Computed values

trigonal MgO₂H₂(0001) on a hexagonal CdS(0001)A substrate by r²SCAN+rVV10 => ideal work of separation (W_sep) 0.401 J m⁻², shortest interatomic distance across the interface 2.32 angstrom, interfacial dipole -1.33 eV
rhombohedral Bi₂Te₃(0001) on a cubic ZnS(110) substrate by r²SCAN+rVV10 => ideal work of separation (W_sep) 0.264 J m⁻², shortest interatomic distance across the interface 3.27 angstrom, interfacial dipole -0.344 eV
cubic TbHg(100) on a hexagonal InN(11-20) substrate, coincidence cell 2 by r²SCAN+rVV10 (remark: this method failed a lab check: work of separation) => ideal work of separation (W_sep) 3.21 J m⁻²
cubic Cu(100) on a cubic VIr₃(100) substrate by r²SCAN+rVV10 => ideal work of separation (W_sep) 4.19 J m⁻², shortest interatomic distance across the interface 2.39 angstrom, work function of Cu minus that of VIr₃ -0.720 eV
cubic NaCl(100) on a cubic InAs(100) substrate by r²SCAN+rVV10 => ideal work of separation (W_sep) 0.255 J m⁻², shortest interatomic distance across the interface 2.98 angstrom, interfacial dipole -0.448 eV
tetragonal BaTiO₃(100) on a cubic BaSnO₃(100) substrate by r²SCAN+rVV10 => ideal work of separation (W_sep) 2.83 J m⁻², shortest interatomic distance across the interface 2.07 angstrom, interfacial dipole -2.55 eV
hexagonal Ti(0001) on a cubic ThO₂(111) substrate by r²SCAN+rVV10 (remark: this method failed a lab check: work of separation) => ideal work of separation (W_sep) 1.78 J m⁻²
P63/mmc WS2(0001) on Cmc21 Al4CO4(010) by r²SCAN+rVV10 => ideal work of separation (W_sep) 0.241 J m⁻², shortest interatomic distance across the interface 2.99 angstrom, interfacial dipole 0.0860 eV